Compound & Space group & Method & Result \\
\hline
C$_6$H$_{10}$N$_4$ & P2$_1$/c, monoclinic & r2SCAN+rVV10 & hole mass (at 13° from [10−1]) 3.0 m_e; hole mass (at 8° from [101]) 5.3 m_e; hole mass (along b) 14 m_e \\
Tl2PbUBr8 & P-1 & r2SCAN+U & electron mass (at 8° from b) 24 m_e \\